Computed values

TiWB2 in Cmcm was studied in r²SCAN, where its D$_{calc}$ equals 10.29 g/cc, its energy above the convex hull of competing phases equals 115 meV atom⁻¹, its cohesive energy equals 6.98 eV/atom and its DOS at E$_{F}$ equals 0.23 per eV per atom. the potassium scandium zirconium oxide KScZrO$_{4}$ in P$\bar{4}$2$_{1}$m was studied in r²SCAN, where its D$_{calc}$ equals 3.95 g/cc, its energy above the convex hull of competing phases equals 93 meV atom⁻¹ and its cohesive energy equals 6.40 eV/atom. Within r²SCAN, the hafnium niobium carbide Hf$_{10}$Nb$_{6}$C$_{15}$ in Im$\bar{3}$m is found to have a D$_{calc}$ of 10.95 g/cc, an energy above the convex hull of competing phases of 22 meV atom⁻¹, a cohesive energy of 7.91 eV/atom and a DOS at E$_{F}$ of 0.21 per eV per atom. Within r²SCAN+rVV10, Bi$_{3}$O$_{4}$Cl in P2/c is found to have a D$_{calc}$ of 8.14 g/cc, an energy above the convex hull of competing phases of 12 meV atom⁻¹ and a cohesive energy of 3.95 eV/atom. LiAl2SbO6 in R3 was studied in r²SCAN, where its D$_{calc}$ equals 4.92 g/cc, its energy above the convex hull of competing phases equals 41 meV atom⁻¹ and its cohesive energy equals 5.38 eV/atom. Within r²SCAN, the Na-La-Lu compound NaLa$_{2}$Lu$_{3}$ in P$\bar{6}$m2 is found to have a D$_{calc}$ of 6.88 g/cc, a cohesive energy of 3.60 eV/atom and a DOS at E$_{F}$ of 0.716 per eV per atom. NaBaScMoO$_{6}$ in F$\bar{4}$3m was studied in r²SCAN, where its D$_{calc}$ equals 5.07 g/cc, its energy above the convex hull of competing phases equals 72 meV atom⁻¹ and its cohesive energy equals 5.81 eV/atom. Ni6IrIn in Fm-3m was studied in r²SCAN, where its D$_{calc}$ equals 11.36 g/cc, its energy above the convex hull of competing phases equals 52 meV atom⁻¹, its cohesive energy equals 4.69 eV/atom and its DOS at E$_{F}$ equals 0.80 per eV per atom. the vanadium boride VB$_{3}$ in P6$_{3}$/mmc was studied in r²SCAN, where its D$_{calc}$ equals 4.46 g/cc, its energy above the convex hull of competing phases equals 44 meV atom⁻¹, its cohesive energy equals 6.32 eV/atom and its DOS at E$_{F}$ equals 0.08 per eV per atom. Sr$_{4}$CoNi$_{3}$B$_{4}$N$_{4}$ in P$\bar{4}$2m was studied in r²SCAN, where its D$_{calc}$ equals 5.44 g/cc, its energy above the convex hull of competing phases equals 61 meV atom⁻¹, its cohesive energy equals 5.16 eV/atom and its DOS at E$_{F}$ equals 0.11 per eV per atom. Within r²SCAN, ZnSiTeO6 in P42nm is found to have a D$_{calc}$ of 5.97 g/cc, an energy above the convex hull of competing phases of 102 meV atom⁻¹ and a cohesive energy of 4.57 eV/atom. CsTa₈Te₁₂ in P1̄ was studied in r²SCAN+rVV10, where its D$_{calc}$ equals 7.58 g/cc, its energy above the convex hull of competing phases equals 21 meV atom⁻¹, its cohesive energy equals 5.11 eV/atom and its DOS at E$_{F}$ equals 0.29 per eV per atom. HgZn$_{3}$TeSe$_{3}$ in R3m was studied in r²SCAN+rVV10, where its D$_{calc}$ equals 6.24 g/cc, its energy above the convex hull of competing phases equals 71 meV atom⁻¹ and its cohesive energy equals 2.64 eV/atom. the sodium tantalum tin carbide NaTa$_{7}$Sn$_{2}$C$_{6}$ in R3m was studied in LDA, where its D$_{calc}$ equals 12.45 g/cc, its energy above the convex hull of competing phases equals 38 meV atom⁻¹ and its DOS at E$_{F}$ equals 0.37 per eV per atom. Experimentally, Co2P (Pnma) has a density of 7.55 g/cm³ (X-ray). Within r²SCAN, Co$_{2}$P (dicobalt phosphide) in Fm$\bar{3}$m is found to have a D$_{calc}$ of 7.43 g/cc, an energy above the convex hull of competing phases of -95 meV atom⁻¹, a cohesive energy of 4.73 eV/atom and a DOS at E$_{F}$ of 0.44 per eV per atom. Within HSE06, Hf$_{2}$CN in R$\bar{3}$m is found to have a D$_{calc}$ of 13.20 g/cc and an energy above the convex hull of competing phases of 10 meV atom⁻¹. the aluminum hafnium nitride Al$_{12}$Hf$_{35}$N$_{25}$ in Amm2 was studied in r²SCAN, where its D$_{calc}$ equals 11.62 g/cc, its energy above the convex hull of competing phases equals 91 meV atom⁻¹, its cohesive energy equals 6.75 eV/atom and its DOS at E$_{F}$ equals 0.24 per eV per atom. Within r²SCAN+rVV10, EuMg$_{3}$(BF$_{4}$)$_{8}$ in P$\bar{1}$ is found to have a D$_{calc}$ of 3.03 g/cc and a cohesive energy of 5.30 eV/atom. Cu4ScO5 in I4/m was studied in r²SCAN+rVV10, where its D$_{calc}$ equals 6.49 g/cc, its energy above the convex hull of competing phases equals 174 meV atom⁻¹, its cohesive energy equals 4.86 eV/atom and its DOS at E$_{F}$ equals 0.34 per eV per atom. AlTeI in Pnma was studied in r²SCAN+rVV10, where its D$_{calc}$ equals 4.38 g/cc, its energy above the convex hull of competing phases equals -34 meV atom⁻¹ and its cohesive energy equals 3.22 eV/atom. As measured, Sr2N (R-3m) has a density of 3.547 g/cm³ (X-ray). Within r²SCAN+rVV10, Sr$_{2}$N (distrontium nitride) in R$\bar{3}$m is found to have a D$_{calc}$ of 3.57 g/cc, an energy above the convex hull of competing phases of -94 meV atom⁻¹, a cohesive energy of 3.61 eV/atom and a DOS at E$_{F}$ of 0.29 per eV per atom. the strontium magnesium cadmium arsenide Sr$_{7}$Mg$_{4}$Cd$_{13}$As$_{16}$ in P$\bar{3}$m1 was studied in r²SCAN+rVV10, where its D$_{calc}$ equals 5.60 g/cc, its energy above the convex hull of competing phases equals 21 meV atom⁻¹ and its cohesive energy equals 2.96 eV/atom. the gallium oxide Ga$_{5}$O$_{6}$ in C2/m (no spin) was studied in r²SCAN, where its D$_{calc}$ equals 5.45 g/cc, its cohesive energy equals 4.64 eV/atom and its DOS at E$_{F}$ equals 0.139 per eV per atom. Within r²SCAN, Co$_{3}$GeSi$_{5}$ in P$\bar{3}$m1 is found to have a D$_{calc}$ of 5.60 g/cc, an energy above the convex hull of competing phases of 52 meV atom⁻¹, a cohesive energy of 4.92 eV/atom and a DOS at E$_{F}$ of 0.33 per eV per atom. Cs2Ga2O(BO3)2 in C2221 was studied in r²SCAN, where its D$_{calc}$ equals 3.57 g/cc, its energy above the convex hull of competing phases equals 37 meV atom⁻¹ and its cohesive energy equals 5.32 eV/atom. Within r²SCAN+U, Zn11Mn6Fe6O32 in C2/m is found to have a D$_{calc}$ of 5.43 g/cc and an energy above the convex hull of competing phases of 20 meV atom⁻¹. ZnBeS2 in Pmc21 was studied in r²SCAN+rVV10, where its D$_{calc}$ equals 3.44 g/cc, its energy above the convex hull of competing phases equals 25 meV atom⁻¹ and its cohesive energy equals 4.01 eV/atom. the yttrium zirconium nitride YZr$_{4}$N$_{6}$ in Cmcm was studied in r²SCAN, where its D$_{calc}$ equals 6.36 g/cc, its energy above the convex hull of competing phases equals -22 meV atom⁻¹, its cohesive energy equals 6.97 eV/atom and its DOS at E$_{F}$ equals 0.11 per eV per atom. Pm$_{31}$CdN$_{31}$S in Cm was studied in HSEsol, where its D$_{calc}$ equals 8.07 g/cc and its energy above the convex hull of competing phases equals 28 meV atom⁻¹. Within r²SCAN, K8Li4Ba3Ni3As6S6 in Pmma is found to have a D$_{calc}$ of 3.41 g/cc, an energy above the convex hull of competing phases of 46 meV atom⁻¹ and a cohesive energy of 3.41 eV/atom. In the lab, TaC (NaCl-type, Fm-3m) shows a cohesive energy of 8.485 eV per atom. In the lab, TaC (fcc, Fm-3m) shows a density of 14.5 g/cm³. Within r²SCAN, TaC (tantalum monocarbide) in P6$_{3}$/mmc is found to have a D$_{calc}$ of 14.44 g/cc, an energy above the convex hull of competing phases of 18 meV atom⁻¹, a cohesive energy of 8.42 eV/atom and a DOS at E$_{F}$ of 0.33 per eV per atom. Lu$_{7}$YInAl$_{7}$O$_{24}$ in P$\bar{1}$ was studied in PBE0, where its D$_{calc}$ equals 8.01 g/cc and its energy above the convex hull of competing phases equals 71 meV atom⁻¹.